First-principles data

With RPBE, we obtain for cluster of 5 Al atoms on Al(111) (prior to any reaction with the substrate) (remark: the same calculation in r2SCAN+rVV10 missed its lab check) an energy of the heaped or upright form less the flat-lying form of 0.35 eV.
Calculations on the reaction CH3OH* + Cl* → CH3O* + HCl* on Rh(111) with r²SCAN+rVV10//rev-vdW-DF2 (remark: not checked against measurements; the slab's lower magnetic state isn't used) yield a reaction energy with each species adsorbed separately of 1.44 eV.
With HSE06 on r²SCAN geometries, we obtain for a Zn atom (neighbours O at 1.92, 1.99, 2.05 and 2.06 Å; nearest metal Ga at 2.76 Å; 2.27 Å from the defect) at interstitial H (charge +1; as a hydroxyl; nearest metals Zn at 2.3 Å, Zn at 2.3 Å, Zn at 2.5 Å, In at 2.6 Å and Ga at 2.9 Å) in glassy InGaZnO<sub>4</sub> (remark: such values missed their lab check; a learned potential made the glass) a ⁶⁷Zn NQCC (C_Q) of 22.3 MHz and a quadrupole asymmetry parameter η of 0.57.
Calculations on Ti in place of one Al atom 1.1 Å below the Al-terminated Al3Ti(110) surface with RPBE on rescaled rev-vdW-DF2 geometries (remark: the same calculation in rev-vdW-DF2 missed its lab check on pure metals) yield a Ti-for-Al substitution energy vs. solid titanium and aluminum of 0.30 eV and a segregation energy E<sub>seg</sub> with respect to the same type of site at a depth of 4.0 Å (negative if this site is favoured) of 0.00 eV.
Calculations on a free-standing (100) film of 6 cation layers cut from polar orthorhombic (Pca21) ZrO2 (polar axis c, 1×2 cell, bare, doped with 1 La for Zr and 1 interstitial H per 51 Å² cell, dopants in the second cation layer) with r²SCAN+rVV10 (remark: not checked against measurements; includes a move of the H to the surface) yield a mean CN_eff(La) of 7.3, an average La bond length of 2.432 Å, an average Bader charge of La of 2.17 e, a smallest La-to-H distance r<sub>min</sub> of 6.20 Å and a mean bond-vector change far from the dopant atoms of 0.02 Å.
With harmonic transition-state theory on optB88-vdW//rev-vdW-DF2, we obtain for the surface reaction between Al(CH<sub>3</sub>)<sub>2</sub>* and WCl<sub>5</sub>* giving Al(CH<sub>3</sub>)<sub>2</sub>Cl* and WCl<sub>4</sub>* on tungsten (110) (remark: the same calculation in rev-vdW-DF2 missed its lab check on barriers; close to its periodic image, so may depend on the cell's size; only an estimate, as no saddle converged; further bonds break past the saddle) a log10 of the site-normalized forward rate constant in s⁻¹ at unit coverages, 200 °C of 11.2, a log10 of the site-normalized forward rate constant in s⁻¹ at unit coverages, 300 °C of 11.4, a log10 of the site-normalized forward rate constant in s⁻¹ at unit coverages, 400 °C of 11.5 and a log10 of the site-normalized backward rate constant in s⁻¹ at unit coverages, 300 °C of 6.7.
Calculations on the dissociation of Al(CH<sub>3</sub>CH(CH<sub>2</sub>)CH<sub>3</sub>)F* into Al(CH<sub>3</sub>CH(CH<sub>2</sub>)CH<sub>3</sub>)* and F* on Al/Rh-terminated RhAl(110) with optB88-vdW//rev-vdW-DF2 (remark: this method puts whole depositions too far uphill) yield a reaction energy with each species adsorbed separately of 0.70 eV.
Calculations on the V<sub>Ga</sub>–N<sub>O</sub> center in β-Ga<sub>2</sub>O<sub>3</sub> (charge +3, spin 1/2, on the Ga site with 4 O at a mean 1.84 Å and the O site with 3 Ga at a mean 1.91 Å, about Cs symmetry, nucleus: O with 1 N at 1.33 Å and 1 Ga at 1.98 Å, 1.33 Å from the atom with the most spin, mean of 2 alike) with PBEsol on HSE06 geometries yield an a<sub>iso</sub>(¹⁷O) of -23.1 MHz, an electron–nuclear dipolar coupling constant T for ¹⁷O (A∥ = A<sub>iso</sub> + 2T) of -27.5 MHz, an oxygen-17 quadrupole coupling constant (QCC) of -13.8 MHz and a Voronoi spin population of the atom of 0.156 electrons.
Calculations on the second transition state in the aqueous cleavage of the Si-Si bond of SiH2(OH)-SiH2CH3 (a cluster model of carbon-doped silicon) by HF (3 further explicit waters, etchant at 1 mol/L, associative path; at this point: Si-Si breaks and H transfer) with B3LYP-D4/C-PCM yield a Si–Si distance to the leaving group of 3.012 Å and a magnitude of the unstable-mode frequency of 118 1/cm.
With RPBE on rescaled r²SCAN geometries, we obtain for a freestanding NW (wire axis ∥ [10-10], D = 0.55 nm) of hexagonal Os [P6<sub>3</sub>/mmc] (8 atoms per period) (remark: not checked against measurements) a per-atom excess energy E<sub>exc</sub> vs. bulk (0 K) of 2.186 eV/atom and an excess energy per unit nominal surface area at 0 K of 3.36 J/m2.
With r²SCAN+rVV10, we obtain for the in-layer B interstitial defect in free-standing ML 2H-WSe<sub>2</sub> (remark: the same atoms are lower as another defect; such values missed their lab check) a transition level ε(+1/0) measured from the VBM of 0.53 eV, a transition level ε(+1/0) measured down from the CBM of 1.17 eV, a position of the +1/0 defect transition level relative to E<sub>vac</sub> of -4.82 eV, a transition level ε(0/−1) measured from the VBM of 1.14 eV, a transition level ε(0/−1) measured down from the CBM of 0.57 eV and a position of the 0/-1 defect transition level relative to E<sub>vac</sub> of -4.21 eV.
Calculations on the V<sub>C</sub>–Ti<sub>Si</sub> center in 4H-SiC (at the h site of C and the k site of Si, spin moment 0 μB in charge state 0 and 1 μB in charge state -1) with DD-r²SCAN + one-dimensional multiphonon theory with HSE06 coupling (remark: the spin is unsure; a lower electronic state was found; from an extrapolated curve; such values missed their lab check badly, and real capture can be far faster) yield a direct nonradiative multiphonon electron capture cross section at T = 300 K, initial charge state 0 of 6.2e-21 cm².
With transition-state theory on rev-vdW-DF2//r²SCAN+rVV10, we obtain for HfCl4 adsorbed on a full inhibitor layer of acetylacetone (enol) (bound by Hacac → C5H7O2* + H*; 2.6 per nm²), less one molecule per cell, on bare C54-phase TiSi<sub>2</sub>(001) (10 Pa gas pressure, 1.57 nm² cell) (remark: not checked against measurements; the slab has a lower form; with estimated vibrations) a log10 θ<sub>eq</sub> of the intact molecule at 250 °C, neglecting reactions of 0.0.
With PBEsol + dilute-defect thermodynamics, we obtain for interstitial Al in Al3Lu [Pm-3m] (in an open site, not as a dumbbell, lowest such form found) (remark: not checked against measurements) an apparent defect formation energy at 300 °C, stoichiometric composition of 2.12 eV, an effective formation energy at 300 °C with 0.2 at.% excess Al of 1.72 eV and an effective formation energy at 300 °C with 0.2 at.% excess Lu of 2.64 eV.
With a collision-limit estimate on ωB97M(2)//PBE0-D3(BJ), we obtain for the gas-phase reaction Si(CF3)Cl3 → SiCl3 + CF3 (remark: not checked against measurements) a log10 of the upper-bound first-order rate constant (s⁻¹) in the high-pressure limit at 200 °C of -19.8, a log10 of the upper-bound first-order rate constant (s⁻¹) in the high-pressure limit at 300 °C of -12.9 and a log10 of the upper-bound first-order rate constant (s⁻¹) in the high-pressure limit at 400 °C of -8.1.
With optB88-vdW//rev-vdW-DF2, we obtain for surface decomposition of SiH<sub>2</sub>I<sub>2</sub>* to SiHI<sub>2</sub>* + H* on the Si termination of NbSi<sub>2</sub>(10-12) (remark: the same calculation in rev-vdW-DF2 missed its lab check; it probably has a faster way to split; no saddle, as the path falls straight to the products; further bonds break past the saddle) an energy of the highest point on the proposed path relative to the gas-phase reactant of -1.13 eV.